DFT results

compound & symmetry & case & functional & remark & dissociative adsorption barrier of gas-phase H2O with the functional used in this calculation [eV] \\
\hline
corundum-type indium(III) oxide & R-3c & (0001) surface plane & DFT-r2SCAN & on (0001), with the saddle 0.78 eV below the gas & 0.00 \\